Within DFT-LDA, the NiIrSi₂(100) surface in Pmn2₁ (5.2 Å thin film) is found to have a surface energy of 2.51 J/m².